Computed values

MoCrY2CSi2 (space group Cm) | vdW-DF2 | DOS near EF (about ±0.2 eV): 0.360 states/eV per atom
Ga2V6C (101) (space group I4/mmm), slab thickness = 4.4 Å | PBEsol | DOS near EF (about ±0.2 eV): 1.297 states/eV per atom
Ta2Te3 (space group C2/m) | rVV10 | DOS near EF (about ±0.2 eV): 0.446 states/eV per atom
AuRuTi2 (110) (space group P4/mmm), slab thickness = 6.4 Å | r2SCAN+SOC | DOS near EF (about ±0.2 eV): 0.831 states/eV per atom
Pd4Fe (space group I4/m) | PBEsol | DOS near EF (about ±0.2 eV): 1.058 states/eV per atom | degree of spin polarisation around EF: -52.74 % | maximum local spin moment: 3.228 μ_B
Mn3Cr2V (101) (space group P4/mmm), slab thickness = 8.0 Å | r²SCAN | DOS near EF (about ±0.2 eV): 0.949 states/eV per atom
Pd2Y7Se2 (010) (space group Imm2), slab thickness = 22.7 Å | MS-PBEl | DOS near EF (about ±0.2 eV): 0.931 states/eV per atom
AlV5 (space group Cmmm) | HSE12s | DOS near EF (about ±0.2 eV): 0.608 states/eV per atom
Mg7InSn2 (space group I4/mmm), (100) surface, 9.6 Å film | MS-B86bl | DOS near EF (about ±0.2 eV): 0.290 states/eV per atom
MoTaHf2Si2 (100) (space group Pmn2_1), slab thickness = 7.0 Å | LDA | DOS near EF (about ±0.2 eV): 0.708 states/eV per atom
CsCl-type PdCa (110) (space group Pm-3m), slab thickness = 9.8 Å | HSE06 | DOS near EF (about ±0.2 eV): 0.360 states/eV per atom
Sn2InPd2RhY3 (110) (space group Amm2), slab thickness = 5.3 Å | AM05 | DOS near EF (about ±0.2 eV): 0.800 states/eV per atom
VIn2O5 (010) (space group Cmcm), slab thickness = 10.7 Å | r²SCAN | DOS near EF (about ±0.2 eV): 0.112 states/eV per atom | degree of spin polarisation around EF: 88.52 % | maximum local spin moment: 1.274 μ_B
RhCo2Al4 (space group R-3m), (11-20) surface, 10.2 Å film | r²SCAN | DOS near EF (about ±0.2 eV): 0.663 states/eV per atom
WV8 (101) (space group I4/mmm), slab thickness = 11.3 Å | PBEsol | DOS near EF (about ±0.2 eV): 1.311 states/eV per atom
RuMnNbTi (110) (space group F-43m), slab thickness = 4.3 Å | r2SCAN+rVV10 (remark: doubtful) | DOS near EF (about ±0.2 eV): 0.953 states/eV per atom | degree of spin polarisation around EF: -20.13 % | maximum local spin moment: 3.698 μ_B